DFT results

LiTeO₃F (#12)
functional: r²SCAN+D3(BJ)
remark: doubtful
hole mass (harmonic mean over directions): 4.427 m_e

SrCl₄ (#2)
functional: HLE16
remark: doubtful
hole mass (harmonic mean over directions): 2.062 m_e

Hf₂SnTiO₈ (#35)
functional: DFT (r2SCAN)
hole mass (harmonic mean over directions): 1.919 m_e

CaSc2O4 (Fd-3m)
functional: MS1
hole mass (harmonic mean over directions): 1.643 m_e

Rb2TeBrCl5 (Cm)
functional: DFT (r2SCAN)
hole mass (harmonic mean over directions): 1.803 m_e
highest zone-centre vibration of the computed cell: 276.6 cm⁻¹
energy of mixing from Rb2TeBr6 and Rb2TeCl6 in the I4/m structure: 3.108 meV/atom

B₂NP (#115)
functional: GFN1-xTB (tight binding)
hole mass (harmonic mean over directions): 0.439 m_e
shear modulus (Hill average): 191.6 GPa
Young's modulus (Hill average): 454.6 GPa
elastic constant C11: 524.6 GPa
elastic constant C12: 59.19 GPa

Li₂Sc₂STe₃ (#5)
functional: hybrid DFT (HSE06)
remark: doubtful
hole mass (harmonic mean over directions): 2.048 m_e

K2GaScO4 (P2/m)
functional: DFT (LDA)
remark: doubtful
hole mass (harmonic mean over directions): 1.014 m_e